hydroxylated alpha-phase Al₂O₃ (0001) with 15.3 × 10¹⁴ bridging OH groups per cm², surface Al atom (bonded to 5 O; 1.4 Å below the adsorbate-free surface's top heavy atom) beside intact adsorbed WOCl4, coverage = 0.73/nm2 / r2SCAN+rVV10 (remark: a bond of the surface opens) / shortest bond length Al-O: 1.78 Å / longest bond length Al-O: 1.91 Å